Simulation summary

Within r2SCAN+rVV10, C₂₄H₃₄N₂O₂Si₂ (space group P1̄, no. 2) is found to have a mean electron mass of 4.60 m_e.
Within r2SCAN, Ba2Ga3Al4Ge (space group P-4m2) is found to have a colour CIELAB (L*) of 81, a colour CIELAB (a*) of -1, a colour CIELAB (b*) of -2 and a colour CIELAB (C*) of 2.
Within r2SCAN, La5Si2C2 (space group Pbam) is found to have a mean Bader basin volume (La) of 25.3 Å³, a mean Bader basin volume (Si) of 35.2 Å³ and a mean Bader basin volume (C) of 16.1 Å³.
CeBa₂Li₂O₅ (space group C2/m, no. 12) was studied in r2SCAN, where its elastic constant (C46) equals 5.6 GPa.
Within r2SCAN+rVV10, In2SnSe (space group I-42d) is found to have an electrons per atom (filled shells, In 5s) of 1.2, a band centre from the Fermi level (filled shells, In 5s) of -5.50 eV, an electrons per atom (filled shells, In 5p) of 1.7, an electrons per atom (filled shells, Sn 5s) of 1.3, a band centre from the Fermi level (filled shells, Sn 5s) of -7.23 eV and an electrons per atom (filled shells, Sn 5p) of 2.8.
Within r2SCAN+U, terbium chromate(V) (space group I4₁/a, no. 88) is found to have a mean Bader charge (Tb) of 2.28 e, a mean Bader charge (Cr) of 2.15 e and a mean Bader charge (O) of -1.11 e.
Within r2SCAN, ZnMgCaBa (space group F4̄3m, no. 216) is found to have a mean Bader basin volume (Ba) of 32.0 Å³, a mean Bader basin volume (Ca) of 19.0 Å³, a mean Bader basin volume (Mg) of 38.8 Å³ and a mean Bader basin volume (Zn) of 40.9 Å³.
Within r2SCAN, ZrScMn₂S₆ (space group R3, no. 146) is found to have a site moments (Sc) of 0.05 μB and a site moments (Zr) of 0.07 μB.
Ir₃CaBa₂O₁₂ (space group C2/m, no. 12) was studied in r2SCAN, where its volume equals 14 Å³/atom.
K₃P₇ (space group P4₁, no. 76) was studied in r2SCAN+rVV10, where its mean Bader charge (K) equals 0.81 e and its mean Bader charge (P) equals -0.35 e.
CaHAt₂ (space group P1̄, no. 2) was studied in r2SCAN+rVV10, where its mean electron mass equals 0.96 m_e.
Within HSE06, C₁₃H₁₂F₃IN₂ (space group P1̄, no. 2) is found to have a computed band gap of 4.4 eV.
Pd₂Ti₃Si₃ (space group Cmcm, no. 63) was studied in HSE06, where its computed band gap equals 0.0 eV.
Ga₄Pt₃NiLa₂ (space group P4̄m2, no. 115) was studied in r2SCAN, where its reflectance (450 nm) equals 48 %, its reflectance (550 nm) equals 54 %, its reflectance (633 nm) equals 56 % and its reflectance (650 nm) equals 57 %.
Within r2SCAN, CrTa₄Si₃ (space group I4/mcm, no. 140) is found to have a shear modulus of 119 GPa, a Young's modulus of 299 GPa, a Poisson ratio of 0.26, a density of 11.8 g/cm³, a hydrostatic bulk modulus of 206 GPa and a universal anisotropy index of 0.22.
Within r2SCAN+rVV10, Ra₂SbCl (space group R3̄m, no. 166) is found to have an electron density of states mass of 1.0 m_e, an effective density of conduction states at 300 K of 2.6e+19 per cm³, a distance to the next conduction band of 1.92 eV, a hole mass of 2.8 m_e, a hole density of states mass of 11 m_e and an effective density of valence states at 300 K of 9.4e+20 per cm³.
La₃PSe₂ (space group P3̄m1, no. 164) was studied in r2SCAN+rVV10, where its interband ε2 (0.5 eV) equals 0.79, its interband ε2 (0.75 eV) equals 0.42, its interband ε2 (1 eV) equals 0.56, its interband ε2 (1.25 eV) equals 0.59, its interband ε2 (1.5 eV) equals 0.80 and its interband ε2 (2 eV) equals 1.6.
ZnPt₂Pd₄ (space group C2/m, no. 12) was studied in r2SCAN, where its states at the Fermi level per eV per atom of its element (Pd 4d) equals 1.14, its states at the Fermi level per eV per atom of its element (Pt 5d) equals 1.34 and its states at the Fermi level per eV per atom of its element (Zn 3d) equals 0.013.
Recoil-free γ-ray resonance absorption by tin-119 in SnInScF₆ (space group P3m1, no. 156) was studied in r2SCAN+rVV10, where its isomer shift against CaSnO3 or SnO2 (Sn) equals 3.69 mm/s, its quadrupole splitting (Sn) equals 1.66 mm/s, its field gradient Vzz (Sn) equals -20.0 ×10²¹ V/m² and its field gradient's asymmetry (Sn) equals 0.00.
Sr3Mg2Zn4 (space group C2/m) was studied in r2SCAN, where its states at the Fermi level per eV per atom of its element (Sr 4d) equals 0.96 and its states at the Fermi level per eV per atom of its element (Zn 3d) equals 0.005.
Within r2SCAN+U, Rh₂NiK₂O₆ (space group C2/m, no. 12) is found to have a hole mass (at 3° from a) of 2.1 m_e, a hole mass (along b) of 3.0 m_e and a hole mass (at 3° from the normal to the ab plane) of 37 m_e.
Pa₂Na₃KSe₆ (space group C2/m, no. 12) was studied in r2SCAN+rVV10, where its volume equals 27 Å³/atom.
Within r2SCAN, Rh2PtIn (space group I4/mmm) is found to have an interband ε2 (3 eV) of 15 and an interband ε2 (5 eV) of 5.4.
Within r2SCAN, AlCu₅Ge (space group P4/mmm, no. 123) is found to have a permittivity at 633 nm (ε1) of -12 and a permittivity at 633 nm (ε2) of 7.1.